Calculated properties

[r2SCAN+U] actinium silver cobalt oxide (Ac₃AgCo₂O₉) (No. 9): hole eff. mass (b direction) = 1.3 m_0, hole effective mass along a direction 9° from [101] = 1.3 m_0, hole effective mass along a direction 12° from [101̄] = 2.7 m_0
[r2SCAN+U] sodium lithium nickel oxide (Na₄LiNi₅O₁₀) (No. 12): hole effective mass along a direction 12° from [101̄] = 2.1 m_0, hole eff. mass (b direction) = 2.6 m_0, effective hole mass along a direction tilted 27° from the normal to the a–b plane = 7.8 m_0
[r2SCAN+rVV10] Sr₃TeS₂ (No. 164): in-plane (ab) hole effective mass = 0.75 m_0, hole effective mass along [001] = 4.6 m_0
[r2SCAN+rVV10] potassium gold sulfide (KAuS) (No. 63): hole effective mass along [001] = 0.57 m_0, hole eff. mass (a direction) = 1.5 m_0, hole eff. mass (b direction) = 2.9 m_0